Calculated properties

BaMg₅Bi₄ (P3̄m1, trigonal) by r2SCAN+rVV10 → rms displacement along one axis at 0 K (Ba) 0.041 Å, rms displacement along one axis at 0 K (Mg) 0.067 Å, rms displacement along one axis at 0 K (Bi) 0.038 Å
Ba₂TiOF₆ (Cc, monoclinic) by r²SCAN → rms displacement along one axis at 0 K (Ba) 0.038 Å, rms displacement along one axis at 0 K (Ti) 0.041 Å, rms displacement along one axis at 0 K (O) 0.064 Å, rms displacement along one axis at 0 K (F) 0.067 Å
Sr₄Zr₄O₁₁ (P1, triclinic) by r²SCAN → rms displacement along one axis at 0 K (Sr) 0.043 Å, rms displacement along one axis at 0 K (Zr) 0.033 Å, rms displacement along one axis at 0 K (O) 0.062 Å
rock-salt TbN by r²SCAN → rms displacement along one axis at 0 K (Tb) 0.030 Å, rms displacement along one axis at 0 K (N) 0.057 Å
YMnInSe₃ (P2₁/m, monoclinic) by r2SCAN+rVV10 → rms displacement along one axis at 0 K (Y) 0.043 Å, rms displacement along one axis at 0 K (Mn) 0.052 Å, rms displacement along one axis at 0 K (In) 0.058 Å, rms displacement along one axis at 0 K (Se) 0.046 Å
Ca₂NbO₃N (Cmc2₁, orthorhombic) by r²SCAN → rms displacement along one axis at 0 K (Ca) 0.047 Å, rms displacement along one axis at 0 K (Nb) 0.032 Å, rms displacement along one axis at 0 K (O) 0.057 Å, rms displacement along one axis at 0 K (N) 0.057 Å
La₆SbO₁₂ (R3̄, rhombohedral) by r²SCAN → rms displacement along one axis at 0 K (La) 0.034 Å, rms displacement along one axis at 0 K (Sb) 0.030 Å, rms displacement along one axis at 0 K (O) 0.061 Å
Sr₂Bi₂Ti₂OF₂ (I4/mmm, tetragonal) by r²SCAN → rms displacement along one axis at 0 K (Sr) 0.043 Å, rms displacement along one axis at 0 K (Bi) 0.033 Å, rms displacement along one axis at 0 K (Ti) 0.045 Å, rms displacement along one axis at 0 K (O) 0.056 Å, rms displacement along one axis at 0 K (F) 0.063 Å
Fe₃GaGe₂ (P6/mmm, hexagonal) by r²SCAN → rms displacement along one axis at 0 K (Fe) 0.038 Å, rms displacement along one axis at 0 K (Ga) 0.042 Å, rms displacement along one axis at 0 K (Ge) 0.041 Å
PbSnTe₂ (R3m, rhombohedral) by r2SCAN+rVV10 → rms displacement along one axis at 0 K (Pb) 0.041 Å, rms displacement along one axis at 0 K (Sn) 0.046 Å, rms displacement along one axis at 0 K (Te) 0.043 Å
ZnSnSb2 (I-42d) by r2SCAN+rVV10 → rms displacement along one axis at 0 K (Zn) 0.050 Å, rms displacement along one axis at 0 K (Sn) 0.040 Å, rms displacement along one axis at 0 K (Sb) 0.040 Å
MnFe2Sb2(PO4)6 (R-3) by r2SCAN+U → rms displacement along one axis at 0 K (Mn) 0.053 Å, rms displacement along one axis at 0 K (Fe) 0.040 Å, rms displacement along one axis at 0 K (Sb) 0.030 Å, rms displacement along one axis at 0 K (P) 0.039 Å, rms displacement along one axis at 0 K (O) 0.061 Å
YCrS₃ (Pnma, orthorhombic) by r²SCAN → rms displacement along one axis at 0 K (Y) 0.041 Å, rms displacement along one axis at 0 K (Cr) 0.042 Å, rms displacement along one axis at 0 K (S) 0.050 Å
TiRuRhAl (F4̄3m, cubic) by r²SCAN → rms displacement along one axis at 0 K (Ti) 0.038 Å, rms displacement along one axis at 0 K (Ru) 0.030 Å, rms displacement along one axis at 0 K (Rh) 0.031 Å, rms displacement along one axis at 0 K (Al) 0.046 Å
Bi₂O(PO₄) (C2/c, monoclinic) by r²SCAN → rms displacement along one axis at 0 K (Bi) 0.034 Å, rms displacement along one axis at 0 K (P) 0.044 Å, rms displacement along one axis at 0 K (O) 0.068 Å
Ga2SiTe (I-42d) by r2SCAN+rVV10 → rms displacement along one axis at 0 K (Ga) 0.046 Å, rms displacement along one axis at 0 K (Si) 0.051 Å, rms displacement along one axis at 0 K (Te) 0.038 Å